tetragonal Co2 H1 Rh1 Ta1 (P4/mmm) / r²SCAN / energy of formation -0.21 eV per atom
KAlGe3O8 (P42/m) / r2SCAN+rVV10 / energy of formation -2.26 eV per atom
orthorhombic I3 La1 (Pmmn) / r²SCAN / energy of formation -1.76 eV per atom [experiment: I3 La1 (Cmcm): formation enthalpy = -1.72 eV/atom (298 K)]
orthorhombic O3 Se1 Sr1 (Pnma) / GGA-PBE / energy of formation -1.89 eV per atom [experiment: O3 Se1 Sr1 (phase not stated): formation enthalpy = -250.4 kcal/mol (298 K)]
FeTiBr4 (P2/m) / r2SCAN+U / energy of formation -1.16 eV per atom
trigonal Cd1 Cl1 In1 S2 (P3m1) / rev-vdW-DF2 / energy of formation -0.79 eV per atom
Na3BiO4 (Cmmm) / r²SCAN / energy of formation -1.49 eV per atom [experiment: Na3BiO4 (P2/c): formation enthalpy = -288 kcal/mol, or -1.56 eV/atom (298 K)]
orthorhombic In3 Pd1 (Cmcm) / r²SCAN / energy of formation -0.33 eV per atom
celestine (SrSO4) (Pnma) / r²SCAN / energy of formation -2.42 eV per atom [experiment: formation enthalpy = -1453.1 kJ/mol (298 K)]
trigonal Al1 As1 Ca4 S4 (P3m1) / r²SCAN / energy of formation -2.04 eV per atom
MgMn2F6 (C2/m) / GGA-PBE / energy of formation -2.71 eV per atom
rhombohedral In6 O12 Te1 (R-3) / HSE06 / energy of formation -1.51 eV per atom
orthorhombic F10 Mn3 Pd2 (Pbcn) / r2SCAN+U / energy of formation -2.34 eV per atom
orthorhombic Ag2 Ba1 Ge1 S4 (I222) / r²SCAN / energy of formation -0.94 eV per atom
orthorhombic Ce3 O10 U2 (Immm) / r2SCAN+U / energy of formation -3.76 eV per atom
NaCl-type ScC / r²SCAN / energy of formation -0.25 eV per atom